Calculated properties

gas-phase dissociation MnCp(CO)(PF3)⁺ → MnCp(PF3)⁺ + CO by ωB97M-V//ωB97X-D3(BJ) (remark: not checked against measurements; a ground state's spin is unsure) → energy change on dissociation at 0 K 0.50 eV
α-Al2O3 (space group R-3c), Ga on Al's site next to La on Al's site, charge -2 by r2SCAN meta-GGA (remark: such values missed their lab check) → O 1s XPS binding energy shift from the pristine host (initial-state approximation, one atom 3.9 Å away from the defect center) -1.19 eV, O 1s XPS binding energy shift from the pristine host (initial-state approximation, one atom 4.1 Å away from the defect center) -1.06 eV
bare W(110), Cl atom (bonded to 3 W of the surface; one of 3 alike) of reacted PCl3 (split into P (on W) and 3 × Cl (on W)), coverage 0.88 per nm² by r2SCAN ΔSCF on r2SCAN+rVV10 geometries (remark: its lab check passed, but had no case like this; other products may be lower) → Cl 2p3/2 core-level binding energy (CLBE, Fermi-level reference, aligned to one measured peak) 199.56 eV
zincite (ZnO), Mn incorporated on the Zn sublattice (Mn(Zn)), charge 0, spin 5/2, about C3v symmetry, nucleus: Zn with 4 O at 1.97 to 1.98 Å, 3.22 Å from the atom with the most spin, mean of 3 alike by DD-PBE0 on HSE06 geometries (remark: the isotropic part lacks core polarization) → isotropic hyperfine coupling constant of ⁶⁷Zn 0.45 MHz, ⁶⁷Zn anisotropic hyperfine constant b (A∥ = a + 2b) 0.13 MHz
BPSG oxide with atomic ratios B/Si = 3/14 and P/Si = 2/14 (simulation cell Si28B6P4O75), reaction Si-O + HCl → Si-Cl + H-O of one molecule with one Si-O bond, at one 1.61 Å bond picked as typical, with the attacked Si bonded to 4 O, and the leaving O to 2 Si at an angle of 147° to the bond by r2SCAN+rVV10 (remark: not checked against measurements; the glass is a bond-switching model) → energy of the unreacted molecule adjacent to the bond vs. the isolated molecule and guest-free glass -0.42 eV
hydroxylated m-ZrO2(001) surface at a bridging OH coverage of 7.5 nm⁻², band of the Zr-O stretch of OH bonded to two Zr (mixed with the bend of OH bonded to two Zr; one mode per cell) at the reacting site after the step O-H* + MoO2Cl2 → O-MoO2Cl* + HCl, 1.1 nm² cell by rev-vdW-DF2 (remark: the product may have lower forms) → ⟨d⟩ of the stretching bonds 2.155 angstrom
CoSi2 (space group Fm-3m), cleavage through a sheet of Cr on Co sites in the (111) plane, fluorite-type structure, 2.05 Cr per nm² or 1 per 4 primitive cells of the plane, neutral cell, cut between atomic planes 1.53 Å apart, with Si outermost on both sides by r2SCAN meta-GGA → cohesive stress at a rigid separation of 0.25 Å 26.4 GPa, cohesive stress at a rigid separation of 0.45 Å 29.7 GPa, cohesive stress at a rigid separation of 0.65 Å 26.9 GPa, cohesive stress at a rigid separation of 0.9 Å 20.9 GPa, cohesive stress at a rigid separation of 1.4 Å 8.61 GPa, cohesive stress at a rigid separation of 2.2 Å 1.97 GPa
reaction Al(N(CH3)2)2(Me-amd)* → Al(N(CH3)2)2* + Me-amd* on Al/Cu-terminated η2-CuAl(001) (axes b < c < a), Me-amd: N,N'-dimethylacetamidinate by r2SCAN+rVV10//rev-vdW-DF2 (remark: this method puts whole depositions too far uphill) → Δ_rE for separately adsorbed species -0.58 eV